Simulation summary

## Al$_{4}$GaAs$_{5}$ (R3m)
PET-OMat-S+D3(BJ) (machine-learned potential) results
lowest q = 0 optical phonon frequency ν$_{opt}$ (minus sign if imaginary): 46.33 cm^-1

## Be2GaN2Cl (P-6m2)
DFT (PBE) results
remark: without LO-TO splitting
highest optical phonon frequency at Γ: 782 cm^-1